CuAsO4 in C2/c, gap: own, wavelength: 193, period: 100, width: 30, height: 150
functional: Meep, on r2SCAN
wire-grid polarizer extinction ratio at 193 nm: 12.0 dB
pass-axis transmittance of the wire grid at 193 nm: 44 %